DFT results

At the r²SCAN+rVV10 level, polar orthorhombic (Pca21) Hf0.5Zr0.5O2 with Cr on 18.8% of the cation sites and compensating vacancies on 4.69% of the O sites (stress-free, one quasi-random Hf13Zr13Cr6O61 cell) (remark: the cell is held, and may deform if free) shows a mean static dielectric constant at fixed strain of 23.2, a static dielectric constant along the long a axis at fixed strain of 20.9, a κ along b (static, fixed strain) of 23.2 and a static dielectric constant along the polar c axis at fixed strain of 25.4.
According to DFT-PBEsol, Sn-substituted HfO2 with the tetragonal P42/nmc structure and an Sn cation fraction of 6.25% (clamped to the polar phase's (111) plane at -2% biaxial strain, in its own lowest orientation, one quasi-random Hf30Sn2O64 cell) (remark: the same calculation in r2SCAN+rVV10 missed its lab check; the tetragonal cell is distorted, and is tetragonal only on average) has a mean static dielectric constant at fixed strain of 23.4, a zero-frequency out-of-plane permittivity, strain-clamped, with the fourfold axis roughly 55° from the film normal of 17.9, a minimum principal value of the static relative permittivity tensor at fixed strain of 16.5, an intermediate principal static dielectric constant (strain-clamped) of 21.7 and a maximum principal value of the clamped static dielectric tensor (constant strain) of 32.0.
At the DFT-PBEsol level, the P21/c monoclinic phase of ZrO2 with Gd dopants on 6.25% of cation sites and Nb co-dopants on 6.25% (stress-free, one quasi-random Zr28Gd2Nb2O64 cell) shows a mean static dielectric constant at fixed strain of 21.7, a minimum principal value of the static relative permittivity tensor at fixed strain of 17.4, an intermediate principal static dielectric constant (strain-clamped) of 22.8 and a maximum principal value of the clamped static dielectric tensor (constant strain) of 24.8.
At the DFT-HSE06 level, Ce-substituted Pca2₁ ZrO2, 9.38% of cation sites (stress-free, one quasi-random Zr29Ce3O64 cell) shows a mean static dielectric constant at fixed strain of 27.0, a static dielectric constant along the long a axis at fixed strain of 22.2, a κ along b (static, fixed strain) of 28.4 and a static dielectric constant along the polar c axis at fixed strain of 30.4.
At the DFT-r2SCAN level, polar orthorhombic (Pca21) HfO2 (stress-free) shows a mean static dielectric constant at fixed strain of 21.6, a static dielectric constant along the long a axis at fixed strain of 19.2, a κ along b (static, fixed strain) of 23.7 and a static dielectric constant along the polar c axis at fixed strain of 22.0.
At the DFT-PBEsol level, a (001) TiO2/GeO2 SL (anatase) (2 and 2 cation planes in turn, stress-free, space group P21/m, the ideal anatase cell's axes a ≤ b, single domain at 0 K and fixed strain) (remark: the same calculation in r2SCAN+rVV10 missed its lab check) shows a Tr(ε_static)/3 of 20.7, a static permittivity ε⊥ perpendicular to the layers of 13.2, a static relative permittivity along the a axis of 20.7, a static permittivity εb of 28.1 and an εc(0) of 13.2.
At the DFT (LDA) level, perovskite SrTiO3 with 1 Mg for Ti and 2 Ta for Ti in 4 formula units (lowest arrangement found, stress-free, space group P-1, pseudocubic axes a ≤ b ≤ c, single domain at 0 K and fixed strain) (remark: the same calculation in r2SCAN+rVV10 missed its lab check; functionals disagree over twofold along one direction; omits the quantum motion that keeps real SrTiO3 non-polar) shows a Tr(ε_static)/3 of 116, a static relative permittivity along the a axis of 97.3, a static permittivity εb of 137 and an εc(0) of 113.
At the r²SCAN+rVV10 level, the P21/c monoclinic phase of ZrO2 with Y dopants on 12.5% of cation sites and W co-dopants on 6.25% (stress-free, one quasi-random Zr26Y4W2O64 cell) shows a mean static dielectric constant at fixed strain of 20.7, a minimum principal value of the static relative permittivity tensor at fixed strain of 16.5, an intermediate principal static dielectric constant (strain-clamped) of 21.9 and a maximum principal value of the clamped static dielectric tensor (constant strain) of 23.7.
According to DFT-HSE06, polar orthorhombic (Pca21) HfO2 with Zn on 9.38% of the cation sites and compensating vacancies on 4.69% of the O sites (stress-free, one quasi-random Hf29Zn3O61 cell) has a mean static dielectric constant at fixed strain of 21.9, a static dielectric constant along the long a axis at fixed strain of 19.0, a κ along b (static, fixed strain) of 23.0 and a static dielectric constant along the polar c axis at fixed strain of 23.8.
At the DFT-PBEsol level, polar orthorhombic (Pca21) HfO2 with Co on 3.12% of the cation sites and compensating vacancies on 1.56% of the O sites (stress-free, one quasi-random Hf31CoO63 cell) shows a mean static dielectric constant at fixed strain of 22.2, a static dielectric constant along the long a axis at fixed strain of 19.9, a κ along b (static, fixed strain) of 24.0 and a static dielectric constant along the polar c axis at fixed strain of 22.7.
At the DFT-HSE06 level, aluminum and germanium co-doped monoclinic Hf0.5Zr0.5O2 (P21/c) on 6.25% and 3.12% of cation sites respectively, with 1.56% of O sites vacant for charge compensation (stress-free, one quasi-random Zr15Hf14Al2GeO63 cell) shows a mean static dielectric constant at fixed strain of 18.3, a minimum principal value of the static relative permittivity tensor at fixed strain of 16.0, an intermediate principal static dielectric constant (strain-clamped) of 18.6 and a maximum principal value of the clamped static dielectric tensor (constant strain) of 20.2.
According to DFT-r2SCAN, polar orthorhombic (Pca21) ZrO2 with Ga on 3.12% of the cation sites and Nb on 3.12% of the cation sites (stress-free, one quasi-random Zr30GaNbO64 cell) has a mean static dielectric constant at fixed strain of 26.9, a static dielectric constant along the long a axis at fixed strain of 21.9, a κ along b (static, fixed strain) of 29.2 and a static dielectric constant along the polar c axis at fixed strain of 29.6.
According to r²SCAN+rVV10, Ti-substituted Hf0.5Zr0.5O2 with the tetragonal P42/nmc structure and an Ti cation fraction of 6.25% (clamped to the polar phase's (111) plane at +1% biaxial strain, in its own lowest orientation, one quasi-random Hf15Zr15Ti2O64 cell) (remark: this method missed its lab check; the tetragonal cell is distorted, and is tetragonal only on average) has a mean static dielectric constant at fixed strain of 55.0, a zero-frequency out-of-plane permittivity, strain-clamped, with the fourfold axis roughly 55° from the film normal of 54.0, a minimum principal value of the static relative permittivity tensor at fixed strain of 18.8, an intermediate principal static dielectric constant (strain-clamped) of 58.8 and a maximum principal value of the clamped static dielectric tensor (constant strain) of 87.2.
At the r²SCAN+rVV10 level, ZrO2:La (6.25 cat%) in the monoclinic P21/c phase with compensating V_O on 1.56% of sites (clamped to the polar phase's (001) plane at -2% biaxial strain, in its own lowest orientation, one quasi-random Zr30La2O63 cell) (remark: not checked against measurements) shows a mean static dielectric constant at fixed strain of 19.7, a static permittivity normal to the film at fixed strain, with its long axis along the film's normal and its twofold axis in the film's plane of 17.3, an average high-frequency dielectric constant ε∞ of 4.91, a minimum principal value of the static relative permittivity tensor at fixed strain of 17.0, an intermediate principal static dielectric constant (strain-clamped) of 20.6 and a maximum principal value of the clamped static dielectric tensor (constant strain) of 21.5.
According to DFT-PBEsol, the P21/c monoclinic phase of Hf0.5Zr0.5O2 with Lu dopants on 12.5% of cation sites and Ta co-dopants on 12.5% (stress-free, one quasi-random Hf12Zr12Lu4Ta4O64 cell) has a mean static dielectric constant at fixed strain of 19.9, a minimum principal value of the static relative permittivity tensor at fixed strain of 16.2, an intermediate principal static dielectric constant (strain-clamped) of 20.8 and a maximum principal value of the clamped static dielectric tensor (constant strain) of 22.9.
At the DFT-r2SCAN level, tetragonal P42/nmc HfO2 with Y substituting 12.5% of the cation sites and charge-compensating vacancies on 3.12% of the O sites (clamped to the polar phase's (111) plane at +2% biaxial strain, in its own lowest orientation, one quasi-random Hf28Y4O62 cell) (remark: the same calculation in r2SCAN+rVV10 missed its lab check; the tetragonal cell is distorted, and is tetragonal only on average) shows a mean static dielectric constant at fixed strain of 34.9, a zero-frequency out-of-plane permittivity, strain-clamped, with the fourfold axis roughly 55° from the film normal of 26.5, a minimum principal value of the static relative permittivity tensor at fixed strain of 25.6, an intermediate principal static dielectric constant (strain-clamped) of 32.2 and a maximum principal value of the clamped static dielectric tensor (constant strain) of 47.0.